HSE06 on r2SCAN geometries predicts that a Zn atom (neighbours O at 1.85, 1.95 and 2.01 Å; nearest metal In at 2.99 Å; 2.25 Å from the defect) at an O vacancy holding one H (charge 0; as H on metal; the missing O was bonded to 1 In, 1 Ga and 1 Zn; nearest metals In at 1.7 Å, Zn at 2.2 Å, Zn at 3.2 Å, In at 3.4 Å and Ga at 3.4 Å) in InGaZnO4 (amorphous, low density, 4.75 g/cm³) (remark: a learned potential made the glass; this form is never the stable one in HSE06) has a net s spin on the atom (in its PAW sphere) of 0.002 electrons, a net p spin on the atom (in its PAW sphere) of 0.004 electrons and a net d spin on the atom (in its PAW sphere) of 0.004 electrons.